Simulation summary

Within transition-state theory on ωB97M-V//r2SCAN+rVV10, the reaction O-H* + HfCp(NMe2)3 → O-Hf(C5H5)(NMe2)2* + HNMe2 (HfCp(NMe2)3 = (cyclopentadienyl)tris(dimethylamido)hafnium) at a full inhibitor layer of 2,2,6,6-tetramethyl-3,5-heptanedione (enol) (bound by Hthd + OH* → C11H19O2* + H2O; 1.4 per nm²), less one molecule per cell, on a-SiO2 (4.1 OH/nm²) (1.45 nm² cell, gas at 10 Pa) (remark: not checked against measurements; from a constrained structure, not a true saddle; one patch of a glass that a learned potential made; the slab has a lower form; with estimated vibrations) is found to have a log10 of the site-normalized net reaction rate in s⁻¹ at 150 °C, with competing channels neglected of 4.1, a log10 of the site-normalized net reaction rate in s⁻¹ at 250 °C, with competing channels neglected of 3.8 and a log10 of the site-normalized net reaction rate in s⁻¹ at 350 °C, with competing channels neglected of 2.7.